Simulation summary

bare Ru(0001), C atom (bonded to O and W, and to 2 Ru of the surface) of intact adsorbed W(CO)6, coverage 0.99 per nm² / r²SCAN ΔSCF on r²SCAN+rVV10 geometries (remark: its lab check passed, but had no case like this; at best metastable, as a reacted form is lower) / C 1s binding energy (referenced to the Fermi level, calibrated to one measured line) 285.40 eV
amorphous SiO2 with 4.1 OH per nm², C atom (in C2H6NSn; bonded to 3 H and N; one of 2 alike) of the adsorbed product of the step O-H* + (O)2Sn(NMe2)2* → (O)3Sn(NMe2)* + HNMe2 (earlier: Sn(NMe2)4 binds at O-H and loses NMe2 as HNMe2, then the grafted group loses NMe2 as HNMe2 to another O-H), coverage 0.69 per nm² / r²SCAN ΔSCF on r²SCAN+rVV10 geometries (remark: its lab check passed, but had no case like this; one small patch, and a learned potential made the glass; the surface is metastable, as it has a lower form; the product may have lower forms) / C 1s binding energy (referenced to the vacuum level of the adsorbate-free surface, calibrated to one measured line) 291.31 eV
amorphous Al2O3 with 7.2 OH groups/nm², C atom (bonded to 3 H and Si; one of 3 alike) of intact adsorbed SiMe3(OH), adsorption density 0.90 nm⁻² / HSE06 ΔSCF on r²SCAN+rVV10 geometries (remark: its lab check passed, but had no case like this; one small patch, and a learned potential made the glass; the surface is metastable, as it has a lower form) / C 1s binding energy (referenced to the vacuum level of the adsorbate-free surface, calibrated to one measured line) 290.17 eV
hydroxyl-covered monoclinic HfO2(-111) with OH densities of 2.3 nm⁻² (terminal) and 2.3 nm⁻² (bridging), C atom (in C10H10ClHf; bonded to H, 2 C and Hf; one of 10 alike) of the adsorbed product of the step O-H* + HfCp2Cl2 → O-Hf(C5H5)2Cl* + HCl, adsorption density 0.76 nm⁻² / PBEsol ΔSCF on r²SCAN+rVV10 geometries (remark: its lab check passed, but had no case like this; the product may have lower forms) / C 1s binding energy (referenced to the vacuum level of the adsorbate-free surface, calibrated to one measured line) 289.97 eV
Mo(110) with half a monolayer of O adsorbed at three-fold hollows in a (2×1) pattern, C atom (bonded to H, O and C, and to 2 Mo of the surface) of intact adsorbed MeCHO, adsorption density 0.89 nm⁻² / RPBE ΔSCF on r²SCAN+rVV10 geometries / C 1s binding energy (referenced to the Fermi level, calibrated to one measured line) 284.94 eV